Compound, Symmetry, Theory, V/N [Å³ per atom]
orthorhombic SrVO3F, Pnma, DFT (r2SCAN), 13